| crystal | case | functional | remark | result |
|---|---|---|---|---|
| bulk ZnO (P63mc) in which gallium occupies 6.25% of the zinc positions (impurity density 2.6×10²¹ cm⁻³) | periodically doped with neutral impurities, r2SCAN cell parameters from before doping, excluding SOC | LAK on r2SCAN geometries | not checked against measurements | shift of the valence band maximum on doping, referenced to the host atomic cores -0.035 eV; spectral weight PKm(k) of the valence band edge state 81 %; Ga contribution to the valence band maximum 0.1 %; CBM shift upon doping, with host-core alignment -0.206 eV; spectral weight PKm(k) of the conduction band edge state 97 %; Ga contribution to the conduction band minimum 6.2 % |
| Sb-doped 3C-SiC (F-43m) with 6.25% of the Si sites substituted (3.0×10²¹ cm⁻³) | periodically doped with neutral impurities, r2SCAN cell parameters from before doping, excluding SOC | HSE06 on r2SCAN geometries | not checked against measurements | shift of the valence band maximum on doping, referenced to the host atomic cores -0.121 eV; spectral weight PKm(k) of the valence band edge state 97 %; Sb contribution to the valence band maximum 3.4 %; CBM shift upon doping, with host-core alignment -0.237 eV; spectral weight PKm(k) of the conduction band edge state 98 %; Sb contribution to the conduction band minimum 14 % |
| 2H-WSe2:As (P63/mmc, [As] = 5.0×10²⁰ cm⁻³, 1.56% of Se sites) | ordered uncharged dopants in a bulk layered crystal, r2SCAN+rVV10-optimized lattice of the undoped material, spin-orbit effects ignored | LAK on r2SCAN+rVV10 geometries | not checked against measurements | shift of the valence band maximum on doping, referenced to the host atomic cores 0.063 eV; spectral weight PKm(k) of the valence band edge state 97 %; As contribution to the valence band maximum 1.9 %; CBM shift upon doping, with host-core alignment 0.023 eV; spectral weight PKm(k) of the conduction band edge state 99 %; As contribution to the conduction band minimum 0.2 % |
| InGaZnO4 (R3m) with Zr on 4% of the Ga sites (4.9×10²⁰ cm⁻³) | crystal with Ga and Zn in separate layers, periodic array of neutral dopants, at the undoped r2SCAN lattice, no spin-orbit coupling | LAK on r2SCAN geometries | not checked against measurements | shift of the valence band maximum on doping, referenced to the host atomic cores -0.015 eV; spectral weight PKm(k) of the valence band edge state 97 %; Zr contribution to the valence band maximum 0.1 %; CBM shift upon doping, with host-core alignment 0.027 eV; spectral weight PKm(k) of the conduction band edge state 98 %; Zr contribution to the conduction band minimum 0.4 % |
| Nb-doped SnO2 (P42/mnm, 6.25% of Sn sites substituted, 1.7×10²¹ cm⁻³) | periodically doped with neutral impurities, r2SCAN cell parameters from before doping, excluding SOC | HSE06 on r2SCAN geometries | not checked against measurements | shift of the valence band maximum on doping, referenced to the host atomic cores 0.024 eV; spectral weight PKm(k) of the valence band edge state 99 %; Nb contribution to the valence band maximum 0.0 %; exchange splitting of the valence band maximum (minority minus majority spin) -0.008 eV; CBM shift upon doping, with host-core alignment 0.270 eV; spectral weight PKm(k) of the conduction band edge state 78 % |
| InGaZnO4:Al (R3m) at a doping concentration of 4.9×10²⁰ cm⁻³ (4% of Ga replaced) | Ga/Zn layer-ordered crystal, periodic neutral dopants, pristine r2SCAN cell, no SOC | TASK on r2SCAN geometries | not checked against measurements | shift of the valence band maximum on doping, referenced to the host atomic cores -0.008 eV; spectral weight PKm(k) of the valence band edge state 100 %; Al contribution to the valence band maximum 0.0 %; CBM shift upon doping, with host-core alignment 0.017 eV; spectral weight PKm(k) of the conduction band edge state 100 %; Al contribution to the conduction band minimum 0.3 % |
| B-doped 3C-SiC (F-43m) with 6.25% of the C sites substituted (3.0×10²¹ cm⁻³) | periodically doped with neutral impurities, r2SCAN cell parameters from before doping, excluding SOC | HSE06 on r2SCAN geometries | not checked against measurements | shift of the valence band maximum on doping, referenced to the host atomic cores 0.582 eV; spectral weight PKm(k) of the valence band edge state 73 %; B contribution to the valence band maximum 17 %; CBM shift upon doping, with host-core alignment 0.146 eV; spectral weight PKm(k) of the conduction band edge state 99 %; B contribution to the conduction band minimum 2.1 % |
| Si-doped InP (F-43m, 3.1×10²⁰ cm⁻³, 1.56% of In sites substituted) | without spin-orbit coupling, r2SCAN+rVV10 cell size and shape kept as before doping, periodically spaced neutral dopants | r²SCAN | not checked against measurements | shift of the valence band maximum on doping, referenced to the host atomic cores -0.025 eV; spectral weight PKm(k) of the valence band edge state 97 %; Si contribution to the valence band maximum 0.1 %; CBM shift upon doping, with host-core alignment -0.077 eV; spectral weight PKm(k) of the conduction band edge state 94 %; Si contribution to the conduction band minimum 1.8 % |
| Al-doped 3C-SiC (F-43m) with 3.12% of the Si sites substituted (1.5×10²¹ cm⁻³) | periodically doped with neutral impurities, r2SCAN cell parameters from before doping, excluding SOC | HSE06 on r2SCAN geometries | not checked against measurements | shift of the valence band maximum on doping, referenced to the host atomic cores 0.131 eV; spectral weight PKm(k) of the valence band edge state 94 %; Al contribution to the valence band maximum 2.0 %; CBM shift upon doping, with host-core alignment 0.075 eV; spectral weight PKm(k) of the conduction band edge state 100 %; Al contribution to the conduction band minimum 1.6 % |
| Si (Fd-3m) with N on 1.85% of the Si sites (9.2×10²⁰ cm⁻³) | periodic array of neutral dopants, at the undoped r2SCAN lattice, site symmetry 3m, no spin-orbit coupling | TASK on r2SCAN geometries | not checked against measurements; another form is close in energy, and other methods may prefer it | shift of the valence band maximum on doping, referenced to the host atomic cores -0.037 eV; spectral weight PKm(k) of the valence band edge state 88 %; N contribution to the valence band maximum 2.1 %; exchange splitting of the valence band maximum (minority minus majority spin) -0.003 eV; CBM shift upon doping, with host-core alignment 0.004 eV; spectral weight PKm(k) of the conduction band edge state 70 % |
| bulk ZnO (P63mc) in which yttrium occupies 6.25% of the zinc positions (impurity density 2.6×10²¹ cm⁻³) | periodically doped with neutral impurities, r2SCAN cell parameters from before doping, excluding SOC | HSE06 on r2SCAN geometries | not checked against measurements | shift of the valence band maximum on doping, referenced to the host atomic cores -0.019 eV; spectral weight PKm(k) of the valence band edge state 78 %; Y contribution to the valence band maximum 0.2 %; CBM shift upon doping, with host-core alignment -0.235 eV; spectral weight PKm(k) of the conduction band edge state 93 %; Y contribution to the conduction band minimum 3.9 % |
| Ge-doped InP (F-43m, 6.1×10²⁰ cm⁻³, 3.12% of In sites substituted) | without spin-orbit coupling, r2SCAN+rVV10 cell size and shape kept as before doping, periodically spaced neutral dopants | r²SCAN | not checked against measurements; its carriers are neither clearly free nor bound | shift of the valence band maximum on doping, referenced to the host atomic cores -0.034 eV; spectral weight PKm(k) of the valence band edge state 99 %; Ge contribution to the valence band maximum 0.3 % |
| Cl-substituted β-Ga2O3 (C2/m, Cl on O sites, Cl/(Cl+O) = 2.78 at.%, 1.6×10²¹ cm⁻³) | dopants: neutral and periodic, site neighbors: 3 Ga (1 tetrahedral), lattice: undoped r2SCAN, site symmetry: m, SOC: off | HSE06 on r2SCAN geometries | not checked against measurements | shift of the valence band maximum on doping, referenced to the host atomic cores 0.000 eV; spectral weight PKm(k) of the valence band edge state 93 %; Cl contribution to the valence band maximum 3.5 %; CBM shift upon doping, with host-core alignment -0.162 eV; spectral weight PKm(k) of the conduction band edge state 98 %; Cl contribution to the conduction band minimum 1.3 % |
| Ge-doped 3C-SiC (F-43m, 7.6×10²⁰ cm⁻³, 1.56% of Si sites substituted) | periodically doped with neutral impurities, r2SCAN cell parameters from before doping, excluding SOC | TASK on r2SCAN geometries | not checked against measurements | shift of the valence band maximum on doping, referenced to the host atomic cores 0.007 eV; spectral weight PKm(k) of the valence band edge state 99 %; Ge contribution to the valence band maximum 0.7 %; CBM shift upon doping, with host-core alignment 0.012 eV; spectral weight PKm(k) of the conduction band edge state 100 %; Ge contribution to the conduction band minimum 1.2 % |
| Ga-doped 4H-SiC (P6₃mc, 1.56% of Si sites substituted, 7.6×10²⁰ cm⁻³) | periodic neutral impurity centers of 3m symmetry, hexagonal site with a first shell of 4 C, pristine r2SCAN lattice vectors, non-SOC calculation | HSE06 on r2SCAN geometries | not checked against measurements; another form is close in energy, and other methods may prefer it | shift of the valence band maximum on doping, referenced to the host atomic cores 0.143 eV; spectral weight PKm(k) of the valence band edge state 84 %; Ga contribution to the valence band maximum 3.8 %; CBM shift upon doping, with host-core alignment 0.055 eV; spectral weight PKm(k) of the conduction band edge state 99 %; Ga contribution to the conduction band minimum 0.5 % |
| crystalline InGaZnO4 (R3m) at a substitutional Sr doping level of 3.1×10²¹/cm³ (Zn-site fraction 25%) | Ga/Zn layer-ordered crystal, periodic neutral dopants, pristine r2SCAN cell, no SOC | LAK on r2SCAN geometries | not checked against measurements | shift of the valence band maximum on doping, referenced to the host atomic cores -0.275 eV; spectral weight PKm(k) of the valence band edge state 73 %; Sr contribution to the valence band maximum 1.9 %; CBM shift upon doping, with host-core alignment 0.165 eV; spectral weight PKm(k) of the conduction band edge state 90 %; Sr contribution to the conduction band minimum 1.2 % |